At the r2SCAN level, Mg3Ru2CuSn3 in P-62m shows a calculated electronic band gap of 0.0 eV. At the r2SCAN+U level, MgTiMo(PO$_4$)$_3$ in R3c, rhombohedral shows a calculated electronic band gap of 1.3 eV. According to r2SCAN+rVV10, C16H15ClN2OS in P-1 has a calculated electronic band gap of 2.6 eV. At the HSE06 level, K$_3$NaAg$_2$H$_6$ in P$\bar{3}$m1, trigonal shows a calculated electronic band gap of 2.8 eV. According to HSE06, Ni$_3$Zn$_2$Ge in P$\bar{3}$m1, trigonal has a calculated electronic band gap of 0.0 eV. At the HSE06 level, Au$_2$F$_5$ in P$\bar{1}$, triclinic shows a calculated electronic band gap of 1.6 eV. At the r2SCAN level, TaNb$_3$Mn$_8$ in P1, triclinic shows a calculated electronic band gap of 0.0 eV. According to HSE06, CaLaBiFeO$_6$ in Pc, monoclinic has a calculated electronic band gap of 0.1 eV. According to GW (G0W0@HSE06), YWB$_4$ in Pbam, orthorhombic has a calculated electronic band gap of 0.5 eV. At the HSE06 level, CsGeVCl$_6$ in P312, trigonal shows a calculated electronic band gap of 2.0 eV. According to HSE06, Li$_2$CeHgSe$_4$ in P2/m, monoclinic has a calculated electronic band gap of 0.9 eV. At the HSE06 level, BiCd(BF$_4$)F$_6$ in P2$_1$/c, monoclinic shows a calculated electronic band gap of 4.7 eV. At the HSE06 level, Ag$_2$Sn$_2$Te$_3$ in P2$_1$/c, monoclinic shows a calculated electronic band gap of 0.0 eV. At the HSE06 level, C13H15CuN3O5 in Pc shows a calculated electronic band gap of 4.0 eV. At the HSE06 level, RbVOF$_3$ in Pbam, orthorhombic shows a calculated electronic band gap of 4.4 eV. At the HSE06 level, In$_2$NpF$_4$ in P$\bar{1}$, triclinic shows a calculated electronic band gap of 0.0 eV.